Simulation summary

PET-OMat-S (machine-learned potential) predicts that Te_S (site 2 of 3) in PdNb2S6 (C2/m) (1 in 18) (remark: doubtful: it includes the strain energy of another functional's geometry) has a substitution energy of 0.66 eV.
r²SCAN predicts that S_Se (next to 2 Bi, 3 In and 1 La) in LaIn2BiSe4 (P2/m) (1 in 16) has a substitution energy of -0.09 eV.
r2SCAN+SOC gives Zn_Ir in A15 Mo3Ir (1 in 8) (remark: doubtful: it includes the strain energy of another functional's geometry) a substitution energy of 0.48 eV.
PBEsol predicts that As substituting for Ru in RuAl2 (I4/mmm) (1 in 9) has a substitution energy of 3.66 eV.
PBEsol gives Zn_Ge in Co6SiGe2 (P-62m) (1 in 6) a substitution energy of 0.74 eV.
vdW-DF-cx gives N_O (next to 1 Co, 1 Cu and 2 Ni) in CuCoNiO4 (Imma) (1 in 16) (remark: doubtful: it includes the strain energy of another functional's geometry) a substitution energy of 2.24 eV.
PBEsol predicts that P_Ge in ordered Sn0.4Ge0.2Si0.4 (C2/m) (1 in 6) has a substitution energy of 0.18 eV.
PET-OMat-S+D3(BJ) (machine-learned potential) gives Al_Ge (next to 1 Ge and 3 P) in Ge3AsP2 (C2/m) (1 in 18) a substitution energy of -0.34 eV.
PBEsol predicts that In_Si in Rh3Si (I4/mcm) (1 in 8) has a substitution energy of 2.39 eV.
r²SCAN predicts that Ni_Fe in FePd7 (Fm-3m) (1 in 4) has a substitution energy of 0.68 eV.
PET-OMat-S (machine-learned potential) gives Ni_Zn in Ti2RuZn (P4/mmm) (1 in 8) a substitution energy of -0.23 eV.
r²SCAN predicts that Bi_Si in wurtz-stannite Cu2MnSiSe4 (1 in 4) has a substitution energy of 1.43 eV.